Computed values

According to OFR2, Zn₂AlBiO₆ (R3, rhombohedral) (remark: doubtful: it includes the strain energy of another functional's geometry) has a ΔE_f of -1.65 eV per atom. According to r2SCAN+rVV10, MnCo₂Zn₄ (R3̄m, rhombohedral) has a net magnetization of 0.87 μ_B/atom. At the r2SCAN meta-GGA level, Li2TaNbO6 (Imm2) shows a ΔE_f of -2.76 eV per atom. At the GGA-PBEsol level, Zr3MoRh2 (P4/mmm) shows a ΔE_f of -0.56 eV per atom.